Calculated properties

compound & system & theory & remark & ²⁷Al C$_{Q}$ [MHz] & η$_{EFG}$ \\
\hline
AlN & Mg$_{\mathrm{Al}}$–Si$_{\mathrm{Al}}$ pair, charge +1, spin 1/2, about C1 symmetry, nucleus: Al with 4 N at 1.89 to 1.90 Å, 2.87 Å from the atom with the most spin & HSE06 & the sign means little, as η is near 1 & 1.06 & 0.99 \\